## Co (space group Fm-3m), adsorbed atomic Cl on the (111) surface, unreconstructed, with the B step (close-packed, with a triangular microfacet), on the vicinal (332) surface with terraces 11.3 Å wide, one Cl per 7.3 Å of step, with Cl at the step, in an fcc hollow, bonded to 2 Co of the step's edge and 1 Co of the terrace
PBEsol results
height above the unrelaxed step edge: 1.72 Å
offset from the unrelaxed step edge towards the lower terrace: -0.51 Å
shortest Cl-Co distance: 2.25 Å

## Al (space group Fm3̄m, no. 225), N atom adsorption on the (111) surface, unreconstructed, B step (close-packed, triangular microfacet), vicinal (332), terrace width 13.1 Å, 1 N per 8.5 Å of step, N at the step bonded to 2 step-foot, 1 terrace and 1 step-edge Al
PBEsol results
height above the unrelaxed step edge: -1.41 Å
offset from the unrelaxed step edge towards the lower terrace: 1.46 Å
shortest N-Al distance: 1.92 Å

## Ir (space group Fm3̄m, no. 225), foreign Co atom on the (111) crystal face, surface: vicinal (332) (unreconstructed), step: B (close-packed, triangular microfacet), terrace width: 12.5 Å, line density: 1 Co/8.1 Å of step, site: substitutional Co_Ir in the step edge
PBEsol results
height above the unrelaxed step edge: -0.19 Å
offset from the unrelaxed step edge towards the lower terrace: -0.19 Å
shortest Co-Ir distance: 2.48 Å

## NiAl (space group Pm3̄m, no. 221), O atom adsorption on the (110) surface, unreconstructed, with the step along [1-11], on the vicinal (5 4 -1) surface with terraces 10.5 Å wide, one O per 9.9 Å of step, with O at the step, bonded to 1 Al of the step's edge, 1 Al of the terrace and 1 Ni of the terrace
PBEsol results
height above the unrelaxed step edge: 1.06 Å
offset from the unrelaxed step edge towards the lower terrace: -1.45 Å
shortest O-Al distance: 1.80 Å

## Mo (space group Im3̄m, no. 229), foreign Bi atom on the (110) crystal face, (5 4 1̄) vicinal slab, no reconstruction, steps ∥ [11̄1], terraces 11.5 Å across, 1 Bi/8.1 Å of step, Bi-for-Mo substitution in the surface layer at the step foot
PBEsol results
remark: the guest largely left this site as it relaxed
height above the unrelaxed step edge: -0.56 Å
offset from the unrelaxed step edge towards the lower terrace: 2.20 Å
shortest Bi-Mo distance: 2.79 Å